With harmonic transition-state theory on rev-vdW-DF2, we obtain for the reaction RuO(dmpd)* → RuO* + dmpd* on Ru(0001) (dmpd: 2,4-dimethylpentadienyl) (remark: this method missed its lab check on barriers; the barrier may be far too high, as the path may not begin at the reactant's lowest pose; an earlier saddle may be higher) a log10 of the forward rate constant in s⁻¹ at 200 °C of 2.2, a log10 of the forward rate constant in s⁻¹ at 300 °C of 4.0, a log10 of the forward rate constant in s⁻¹ at 400 °C of 5.3 and a log10 of the reverse rate constant in s⁻¹ at 300 °C, per site at unit coverages of 2.7. Calculations on CCHO* → CCO* + H* on Mo(321) with harmonic transition-state theory on optB88-vdW//rev-vdW-DF2 (remark: the same calculation in rev-vdW-DF2 missed its lab check on barriers) yield a log10 of the forward rate constant in s⁻¹ at 200 °C of 5.3, a log10 of the forward rate constant in s⁻¹ at 300 °C of 6.7, a log10 of the forward rate constant in s⁻¹ at 400 °C of 7.7 and a log10 of the reverse rate constant in s⁻¹ at 300 °C, per site at unit coverages of 4.7. With harmonic transition-state theory on RPBE//rev-vdW-DF2, we obtain for the reaction Rh(CH2CHCH2)3* + O* → Rh(CH2CHCH2)2(CH2CHCH)* + OH* on Rh(211) a 200 °C forward rate constant per site at unit coverages, log10(k/s⁻¹) of -2.5, a 300 °C forward rate constant per site at unit coverages, log10(k/s⁻¹) of 0.1, a 400 °C forward rate constant per site at unit coverages, log10(k/s⁻¹) of 1.9 and a log10 of the reverse rate constant in s⁻¹ at 300 °C, per site at unit coverages of -4.3.